HSE06 gives Hf4InGaC2 (R-3m) (1 + 1 superlattice) a mean density of states in a window of roughly ±0.4 eV centred on EF of 0.219 states/eV per atom.
LDA gives Be4IrAl (F-43m) (remark: doubtful: it includes the strain energy of another functional's geometry) an enthalpy of formation of -0.58 eV/atom.